Formula; Symmetry; System; Method; Remark; Result
O_i near the SiO2/GaN(1-100) interface; -; 5.4 Å into the GaN from interface 1, bonded to 4 Ga at charge +2, bonded to 1 Ga + 1 N at charge 0; TASK; "one site in one model; shallow levels aren't counted; includes a wider rearrangement of the stack; the defect moves or rebonds away from this site"; "stable charge state q at E_F = E_V (GaN) 2 e; most stable defect charge when the Fermi energy is at the bottom of the GaN conduction band 0.00 e"
Ag on W's site in amorphous Ru46W28N26; -; mean over sites; PBEsol on r2SCAN geometries; "not checked against measurements; a learned potential made the glass; some hops end in hardly any well; only 2 sites gave a value; sites were chosen for an easy hop of the host's atom"; "vacancy-mediated migration barrier into an adjacent W vacancy 1.06 eV; excess activation energy of vacancy-mediated hopping over W's own (hop barrier difference less vacancy binding) -0.06 eV"
OH-terminated α-cristobalite SiO2(101) with 4.9 single Si-OH groups per nm²; -; "band of the rock of CH3 bonded to Si (the highest in wavenumber of 3 such; 3 modes per cell) at the reacting site before the step O-SiMe3* + Sn(NMe2)4 → O-Sn(NMe2)3* + SiMe3(NMe2) (earlier: SiMe3(NMe2) binds at O-H and loses NMe2 as HNMe2), computational cell 1.6 nm² in area"; PBEsol; "not checked against measurements; rough, from few k-points"; total in-plane IR intensity per cell (both components added) 410 km/mol
freestanding Hf0.5Zr0.5O2 membrane with (010) faces and 6 cation layers, derived from the centrosymmetric Pbcn polymorph; -; indices defined for lattice constants 4.9, 5.7, 5.2 Å, hafnium and zirconium occupying alternate planes, double-sided adsorption with 1 H2O per side in a 26 Å² cell; HSE06 on r2SCAN+rVV10 geometries; "not checked against measurements; it may have no barrier to the lower form; sensitive to the arrangement of H; only metastable; the k-mesh can miss a band edge"; "electron affinity E_ea of the termination with the higher vacuum energy 2.15 eV; lower-vacuum-level-side electron affinity 1.63 eV"
the reaction Mo(N(CH3)2)4* → Mo(CH3NCH2)(N(CH3)2)3* + H* on Si-terminated tetragonal MoSi2(112) precovered with 3.6 N(CH3)2 per nm²; -; 1.65 nm² cell; rev-vdW-DF2; -; "breaking C-H bond distance at the TS 1.78 angstrom; rigid-slab imaginary frequency at the first-order saddle point, given as a positive number 617 cm^-1; transition-state net Bader charge of the adsorbate 0.01 e; ZPE correction to the forward barrier -0.16 eV"
bare TiN film surface, (100) orientation; -; reaction Ta(NMe2)5 → Ta(NMe2)4* + NMe2* (dissociative adsorption), slab model with a 1.16 nm² lateral cell; rev-vdW-DF2//r2SCAN+rVV10; "r2SCAN+rVV10 missed its lab check on barriers; crowded by its periodic images; its electronic state is in doubt; the path was followed in a higher electronic state"; "activation barrier from the adsorbed state 0.46 eV; apparent barrier referenced to separated reactants -1.00 eV; activation energy of the reverse reaction 0.16 eV; overall barrier height, largest energy difference between any state and a later, higher one 0.46 eV"
Mo3Si; Pm-3n; Au migration by the vacancy mechanism, on Mo's site, paired with a vacancy of Mo, rich limits set by the pure elements or spontaneous vacancies, ignoring other compounds; RPBE on r2SCAN geometries; "the same calculation in r2SCAN missed its lab check; an upper bound; diffusion in real samples may be far faster"; "activation energy of diffusion with equilibrium vacancies, Mo-rich 3.45 eV; activation energy of diffusion with equilibrium vacancies, Si-rich 3.04 eV"
β-Si3N4(0001) with 6.0 NH2 and 6.0 NH per nm²; -; etch step (*N)2(*NH)Si(OCH3) + HCl(g) → (*N)2SiCl(OCH3)···*NH2 (HCl adding across the Si-N back bond (to *NH)), 1.50 nm² cell; rev-vdW-DF2//r2SCAN+rVV10; "not checked against measurements; a proton is already shared or passed in the adsorbed state"; energy of adsorption before reaction (negative = favourable) -1.01 eV